Calculated properties

We ran DFT-LDA on monoclinic (P21/c) Hf0.5Zr0.5O2 with La on 12.5% of the cation sites and Nb on 12.5% of the cation sites (stress-free, one quasi-random Hf12Zr12La4Nb4O64 cell) (remark: not checked against measurements) and found that its E − E_Pca2_1 is 1.6 meV per formula unit.

When antipolar orthorhombic (Pbca) Hf0.5Zr0.5O2 with La on 6.25% of the cation sites, Si on 3.12% of the cation sites and compensating vacancies on 1.56% of the O sites (stress-free, one quasi-random Zr15Hf14La2SiO63 cell) is calculated with DFT-LDA (remark: not checked against measurements), the E − E_Pca2_1 is -6.2 meV per formula unit.

When tetragonal HfO$_2$:Ga,Ta (P42/nmc, 12.5% Ga and 12.5% Ta relative to all cations) (zero external stress, random alloy modelled by one Hf$_{24}$Ga$_4$Ta$_4$O$_{64}$ SQS) is calculated with DFT-LDA (remark: the same calculation in r2SCAN+rVV10 missed its lab check; the tetragonal cell is distorted, and is tetragonal only on average), the E − E_Pca2_1 is 4.2 meV per formula unit.

We ran r²SCAN+rVV10 on non-polar orthorhombic (Pbcn) HfO2 with Zr on 25% of the cation sites, with the dopants filling adjacent cation planes in turn, normal to the polar phase's c axis (Hf$_{24}$Zr$_8$O$_{64}$ supercell, cell shape and volume relaxed to zero stress) (remark: not checked against measurements) and found that its E − E_Pca2_1 is 77.2 meV per formula unit.

When antipolar HfO$_2$ (orthorhombic, Pbca, No. 61) with cation-site occupancies of 12.5% Al and 6.25% Ti and a compensating O-site vacancy fraction of 3.12% (zero external stress, random alloy modelled by one Hf$_{26}$Al$_4$Ti$_2$O$_{62}$ SQS) is calculated with GGA-PBEsol (remark: not checked against measurements; the polar phase is strongly distorted), the E − E_Pca2_1 is 9.4 meV per formula unit.

We ran DFT-LDA on antipolar orthorhombic (Pbca) Hf0.5Zr0.5O2 with La on 6.25% of the cation sites, Sc on 6.25% of the cation sites and compensating vacancies on 3.12% of the O sites (stress-free, one quasi-random Hf14Zr14La2Sc2O62 cell) (remark: not checked against measurements; the polar phase is strongly distorted) and found that its E − E_Pca2_1 is -0.4 meV per formula unit.

When Zn-doped, O-deficient tetragonal ZrO$_2$ (P42/nmc) with Zn on 6.25% of cation sites and compensating vacancies on 3.12% of O sites (zero external stress, random alloy modelled by one Zr$_{30}$Zn$_2$O$_{62}$ SQS) is calculated with GGA-PBEsol (remark: the same calculation in r2SCAN+rVV10 missed its lab check), the E − E_Pca2_1 is -15.9 meV per formula unit.

When antipolar orthorhombic (Pbca) HfO2 with Zr on 50% of the cation sites, with the dopants filling adjacent cation planes in turn, normal to the polar phase's b axis (stress-free, Hf16Zr16O64 cell) is calculated with GGA-PBEsol (remark: not checked against measurements), the E − E_Pca2_1 is -13.8 meV per formula unit.

We ran GGA-PBEsol on Al,Ta co-doped antipolar orthorhombic Pbca HfO$_2$ with 12.5% Al and 12.5% Ta on the cation sites (zero external stress, random alloy modelled by one Hf$_{24}$Al$_4$Ta$_4$O$_{64}$ SQS) (remark: not checked against measurements) and found that its E − E_Pca2_1 is 14.3 meV per formula unit.

We ran r2SCAN meta-GGA on monoclinic (P21/c) HfO2 with La on 6.25% of the cation sites and W on 3.12% of the cation sites (stress-free, one quasi-random Hf29La2WO64 cell) (remark: not checked against measurements) and found that its E − E_Pca2_1 is -38.8 meV per formula unit.

We ran r²SCAN+rVV10 on carbon-doped Hf$_{0.5}$Zr$_{0.5}$O$_2$, orthorhombic, space group Pbcn (No. 60), 6.25% cation-site doping (zero external stress, random alloy modelled by one Hf$_{15}$Zr$_{15}$C$_2$O$_{64}$ SQS) (remark: not checked against measurements) and found that its E − E_Pca2_1 is 140.8 meV per formula unit.

We ran DFT-LDA on HfO$_2$ with the monoclinic P21/c structure, Ni acceptors on 6.25% of the cation sublattice, O-site vacancies (3.12%) providing charge compensation (zero external stress, random alloy modelled by one Hf$_{30}$Ni$_2$O$_{62}$ SQS) (remark: not checked against measurements) and found that its E − E_Pca2_1 is -52.0 meV per formula unit.

We ran r2SCAN meta-GGA on antipolar orthorhombic HfO$_2$ (space group Pbca) in which yttrium substitutes for 6.25% of the cations and fluorine for 3.12% of the anions (zero external stress, random alloy modelled by one Hf$_{30}$Y$_2$O$_{62}$F$_2$ SQS) (remark: not checked against measurements) and found that its E − E_Pca2_1 is -13.1 meV per formula unit.

We ran r²SCAN+rVV10 on HfO$_2$ with the monoclinic P21/c structure, Mn acceptors on 9.38% of the cation sublattice, O-site vacancies (4.69%) providing charge compensation (zero external stress, random alloy modelled by one Hf$_{29}$Mn$_3$O$_{61}$ SQS) (remark: not checked against measurements; the polar phase is strongly distorted) and found that its E − E_Pca2_1 is -28.1 meV per formula unit.

We ran r²SCAN+rVV10 on lutetium and niobium co-doped ZrO$_2$, monoclinic P21/c polymorph, 6.25% and 6.25% of cation sites respectively (zero external stress, random alloy modelled by one Zr$_{28}$Lu$_2$Nb$_2$O$_{64}$ SQS) (remark: not checked against measurements) and found that its E − E_Pca2_1 is -30.4 meV per formula unit.

When monoclinic (P21/c) ZrO2 with Ce on 12.5% of the cation sites, with the dopants clustered on neighbouring sites (stress-free, Zr28Ce4O64 cell) is calculated with GGA-PBEsol (remark: not checked against measurements), the E − E_Pca2_1 is -26.5 meV per formula unit.

When tetragonal (P42/nmc) HfO2 with Al on 6.25% of the cation sites and compensating vacancies on 1.56% of the O sites (stress-free, one quasi-random Hf30Al2O63 cell) is calculated with r2SCAN meta-GGA (remark: the same calculation in r2SCAN+rVV10 missed its lab check; the tetragonal cell is distorted, and is tetragonal only on average), the E − E_Pca2_1 is 18.9 meV per formula unit.

When antipolar orthorhombic (Pbca) ZrO2 with Ge on 3.12% of the cation sites and uncompensated vacancies on 3.12% of the O sites (stress-free, one quasi-random Zr31GeO62 cell) is calculated with GGA-PBEsol (remark: not checked against measurements), the E − E_Pca2_1 is -0.2 meV per formula unit.

We ran HSE06 on r²SCAN+rVV10 geometries on titanium-doped HfO$_2$, orthorhombic, space group Pbcn (No. 60), 9.38% cation-site doping (zero external stress, random alloy modelled by one Hf$_{29}$Ti$_3$O$_{64}$ SQS) (remark: not checked against measurements) and found that its E − E_Pca2_1 is -33.7 meV per formula unit.

We ran GGA-PBEsol on scandium and tantalum co-doped HfO$_2$, monoclinic P21/c polymorph, 6.25% and 6.25% of cation sites respectively (zero external stress, random alloy modelled by one Hf$_{28}$Sc$_2$Ta$_2$O$_{64}$ SQS) (remark: not checked against measurements) and found that its E − E_Pca2_1 is -61.4 meV per formula unit.

We ran r2SCAN meta-GGA on titanium-doped HfO$_2$, orthorhombic, space group Pbcn (No. 60), 12.5% cation-site doping (zero external stress, random alloy modelled by one Hf$_{28}$Ti$_4$O$_{64}$ SQS) (remark: not checked against measurements) and found that its E − E_Pca2_1 is -17.5 meV per formula unit.

We ran GGA-PBEsol on the nonpolar Pbcn phase of HfO$_2$ with 12.5% cation-site Y and 6.25% anion-site F substitution (zero external stress, random alloy modelled by one Hf$_{28}$Y$_4$O$_{60}$F$_4$ SQS) (remark: not checked against measurements) and found that its E − E_Pca2_1 is 66.1 meV per formula unit.

When non-polar orthorhombic HfO$_2$ (space group Pbcn) doped with 3.12 cat.% Co and charge-balanced by oxygen vacancies on 1.56% of oxygen sites (zero external stress, random alloy modelled by one Hf$_{31}$CoO$_{63}$ SQS) is calculated with DFT-LDA (remark: not checked against measurements), the E − E_Pca2_1 is 132.4 meV per formula unit.

When antipolar Hf$_{0.5}$Zr$_{0.5}$O$_2$ (orthorhombic, Pbca, No. 61) with cation-site occupancies of 12.5% Y and 6.25% Ti and a compensating O-site vacancy fraction of 3.12% (zero external stress, random alloy modelled by one Hf$_{13}$Zr$_{13}$Y$_4$Ti$_2$O$_{62}$ SQS) is calculated with HSE06 on r²SCAN+rVV10 geometries (remark: not checked against measurements), the E − E_Pca2_1 is -6.9 meV per formula unit.

When non-polar orthorhombic HfO$_2$ (space group Pbcn) doped with 12.5 cat.% Sc and charge-balanced by oxygen vacancies on 3.12% of oxygen sites (zero external stress, random alloy modelled by one Hf$_{28}$Sc$_4$O$_{62}$ SQS) is calculated with r2SCAN meta-GGA (remark: not checked against measurements), the E − E_Pca2_1 is 45.6 meV per formula unit.

When In-doped, O-deficient tetragonal HfO$_2$ (P42/nmc) with In on 6.25% of cation sites and compensating vacancies on 1.56% of O sites (zero external stress, random alloy modelled by one Hf$_{30}$In$_2$O$_{63}$ SQS) is calculated with r²SCAN+rVV10 (remark: this method missed its lab check; the tetragonal cell is distorted, and is tetragonal only on average), the E − E_Pca2_1 is 49.8 meV per formula unit.

We ran HSE06 on r²SCAN+rVV10 geometries on monoclinic (P21/c) Hf0.5Zr0.5O2 with Al on 6.25% of the cation sites, Ge on 3.12% of the cation sites and compensating vacancies on 1.56% of the O sites (stress-free, one quasi-random Zr15Hf14Al2GeO63 cell) (remark: not checked against measurements) and found that its E − E_Pca2_1 is -50.9 meV per formula unit.

When the antipolar Pbca phase of HfO$_2$ with Er substituted on 6.25% of the cation sites and 1.56% of the O sites vacant for charge compensation (zero external stress, random alloy modelled by one Hf$_{30}$Er$_2$O$_{63}$ SQS) is calculated with r²SCAN+rVV10 (remark: not checked against measurements), the E − E_Pca2_1 is -15.3 meV per formula unit.

When tetragonal (P42/nmc) Hf0.5Zr0.5O2 with Al on 12.5% of the cation sites and F on 6.25% of the anion sites (stress-free, one quasi-random Hf14Zr14Al4O60F4 cell) is calculated with r²SCAN+rVV10 (remark: this method missed its lab check; a more distorted form of the stress-free polar phase is lower; the tetragonal cell is distorted, and is tetragonal only on average), the E − E_Pca2_1 is -23.1 meV per formula unit.

We ran r²SCAN+rVV10 on La,Al-codoped t-ZrO$_2$ (P42/nmc) with 3.12% La and 3.12% Al on the cation sublattice and 1.56% of O sites vacant for charge compensation (zero external stress, random alloy modelled by one Zr$_{30}$LaAlO$_{63}$ SQS) (remark: this method missed its lab check) and found that its E − E_Pca2_1 is -12.4 meV per formula unit.

When Gd,Sc-codoped t-Hf$_{0.5}$Zr$_{0.5}$O$_2$ (P42/nmc) with 6.25% Gd and 6.25% Sc on the cation sublattice and 3.12% of O sites vacant for charge compensation (zero external stress, random alloy modelled by one Hf$_{14}$Zr$_{14}$Gd$_2$Sc$_2$O$_{62}$ SQS) is calculated with DFT-LDA (remark: the same calculation in r2SCAN+rVV10 missed its lab check; the polar phase is strongly distorted), the E − E_Pca2_1 is -18.0 meV per formula unit.

We ran r2SCAN meta-GGA on non-polar orthorhombic Hf$_{0.5}$Zr$_{0.5}$O$_2$ (space group Pbcn) doped with 12.5 cat.% Bi and charge-balanced by oxygen vacancies on 3.12% of oxygen sites (zero external stress, random alloy modelled by one Hf$_{14}$Zr$_{14}$Bi$_4$O$_{62}$ SQS) (remark: not checked against measurements) and found that its E − E_Pca2_1 is 23.3 meV per formula unit.